At the r²SCAN molecular dynamics level, the recoil ejection of HfCl from the surface of chlorinated m-HfO2(-111) with 2.3 singly coordinated and 6.9 bridging Cl per nm² (kick along the outward normal to the group HfCl as a whole with ligands that it shared with its neighbours, which has 4 Hf-O, 2 Hf-Cl and 2 Cl-Hf bonds to the surface and whose Hf lies 2.16 Å below the highest atom, 1.31 nm² cell at 0 K, one trajectory after a recoil of 22.87 eV, the departing fragment being the kicked atoms with any ligands that hung on them, less any that have broken away) (remark: may be off, as the trajectory didn't conserve energy well) shows a F_max, restoring force on the departing fragment of 8.97 eV/Å and a rise of the departing fragment at the greatest force of 3.03 angstrom.